DFT results

S-site P (P_S) in KN2O2SF5 [P2_1/m] (1-in-4 replacement) was studied in r2SCAN+rVV10 (remark: doubtful: it includes the strain energy of another functional's geometry), where its substitutional energy equals -4.65 eV.
Zr3CoBi [P21/m] was studied in DFT-r2SCAN, where its density of states within about 0.2 eV of the Fermi energy equals 0.789 states/eV per atom.
The (100) surface of Sr2Ag2NiO2Se2 [I4/mmm] (7.9 Å film) was studied in HISS, where its E_vac − E_VBM equals 3.81 eV.
Within HSEsol+SOC, the (110) surface of Zr2AuAg [P4/mmm] (4.3 Å film) (remark: doubtful: it includes the strain energy of another functional's geometry) is found to have a specific surface energy of 1.58 J/m2.
The (010) surface of CsSnFBr2 [P21/m] (13.1 Å film) was studied in r2SCAN+D3(BJ)+SOC (remark: doubtful: it includes the strain energy of another functional's geometry), where its specific surface energy equals 0.23 J/m2.
Within DFT-PBEsol, neutral H at an interstitial site (H_i) in YScSe2 [R3m] (28-atom supercell) is found to have a density of states within about 0.4 eV of the Fermi energy of 0.451 states/eV per atom.
Within DFT-r2SCAN, the (11-20) surface plane of CdHg3ZnTe5 [R3m] (4.5 Å thick film) is found to have an E_vac − E_VBM of 5.36 eV.
The (100) surface of MgTl2SiTe4 [I-42m] (12.5 Å film) was studied in r2SCAN+SOC, where its calculated direct band gap equals 0.935 eV.
Within DFT-r2SCAN, a neutral I vacancy defect (v_I) (site 1 of 2) in Sr2TlInI6 [R3] (30-atom supercell) is found to have a calculated max. energy gap near EF of 1.746 eV and a calculated highest occupied to lowest unoccupied eigenvalue gap of 0.763 eV.
Within DFT-r2SCAN, the (1 1 0) surface plane of K2Pd3Se4 [Fmmm] (10.9 Å thick film) is found to have a specific surface energy of 0.79 J/m2.
Within DFT-r2SCAN, a neutral La-on-Cu antisite defect (La_Cu) in La4CuZn [P4/mmm] (24-atom host supercell, chemical potentials taken from the elemental phases) is found to have a formation enthalpy of 0.59 eV.
TaV3Te8 [P-6m2] was studied in HSE06+D3(BJ), where its density of states within about 0.4 eV of the Fermi energy equals 0.287 states/eV per atom, its DOS spin polarization near EF equals 27.07 % and its largest local magnetic moment (spin contribution) equals 1.583 μ_B.
A neutral Au-on-Zn antisite defect (Au_Zn) (5-fold site) in Ba2Au4Zn3Ga [P-4m2] (30-atom host supercell, chemical potentials taken from the elemental phases) was studied in DFT-PBEsol, where its formation enthalpy equals 0.03 eV.
FeB4 [Pnnm] was studied in DFT-PBEsol, where its density of states within about 0.4 eV of the Fermi energy equals 0.351 states/eV per atom, its VRH shear modulus G equals 197.4 GPa, its Young's modulus (Voigt–Reuss–Hill average) equals 483.1 GPa, its Poisson's ratio (Voigt–Reuss–Hill average) equals 0.223, its longitudinal wave velocity of the polycrystalline aggregate equals 10.87 km s⁻¹ and its transverse wave speed cT in a polycrystalline solid equals 6.490 km s⁻¹.
A neutral F vacancy defect (v_F) (next to 1 Cs and 5 Rb) in ordered Cs0.2Rb0.8F [C2/m] (30-atom supercell) was studied in DFT-HSE06, where its average nearest-neighbor outward relaxation at the defect site equals 0.112 Å and its largest atomic shift in the host crystal equals 0.123 Å.
Zr-site Y (Y_Zr) in Zr2ZnGa3 [R-3m] (1-in-8 replacement) was studied in r2SCAN+SOC, where its density of states within about 0.4 eV of the Fermi energy equals 0.446 states/eV per atom.